Simulation summary

compound	case	method	remark	surface stress f along the 5.25 Å cell axis (f > 0 for tension) [N/m]	in-plane surface stress normal to the 5.25 Å lattice vector (positive = tensile) [N/m]	absolute off-diagonal component of the surface stress tensor, with one axis along the 5.25 Å cell edge [N/m]
isolated slab with 8 metal-atom layers built from bulk P21/c HfO2 in the (110) orientation	bare surfaces	r²SCAN+rVV10	not checked against measurements	-2.43	1.67	0.23
a free-standing (011) film of 12 cation layers cut from polar orthorhombic (Pca21) Hf0.5Zr0.5O2	polar axis c, Hf and Zr in alternate planes, with 1 × (F⁻ added on the positive face and O replaced by F on the negative face) per 37 Å² cell	r²SCAN+rVV10	not checked against measurements	-0.04	3.74	0.02